Computed values

At the transition-state theory on r2SCAN+rVV10 level, the reaction Ge2H6(g) + H* → GeH3* + GeH4(g) (exchange with a surface group; the molecule's Ge atom gives one of its own H atoms to the leaving group, and takes the surface's) at a surface Si atom on hydrogen-passivated silicon (001) 2×1 surface at +1.5% strain parallel to the surface (surface cell area 2.44 nm²) (remark: not checked against measurements) shows a log10 k$_{ads}$→TS (k in s⁻¹) at 800 °C of 6.4 and a log10 k$_{ads}$→TS (k in s⁻¹) at 1000 °C of 7.6. According to r2SCAN, an O atom (bonded to 2 In and 2 Ga; 3.72 Å from the defect) at interstitial H (charge +1; as a hydroxyl; nearest metals Ga at 2.4 Å, In at 2.6 Å, Ga at 2.9 Å, In at 3.0 Å and In at 3.2 Å) in amorphous indium gallium oxide with an atomic In:Ga ratio of 1:1 (remark: such values missed their lab check; a learned potential made the glass; the sign means little, as η is near 1) has a C_Q(¹⁷O) of 2.68 MHz and an EFG asymmetry parameter η of 0.99. At the r2SCAN level, the Cu interstitial in m-hafnium dioxide (charge +3, atom: O with 1 Cu at 1.83 Å and 3 Hf at 2.18 to 2.24 Å, 1.8 Å from the defect) shows a QTAIM atomic charge of O in the ground state of -1.16 e and a defect-induced change in the Bader charge on oxygen of 0.14 e. According to rev-vdW-DF2//r2SCAN+rVV10, H$_{2}$O on the clean TiO$_{2}$-terminated tetragonal SrTiO$_{3}$(001) surface (molecularly adsorbed at 0.83 per nm²) (remark: the real surface's reconstruction is left out) has a binding energy to the surface (negative if bound) of -0.86 eV.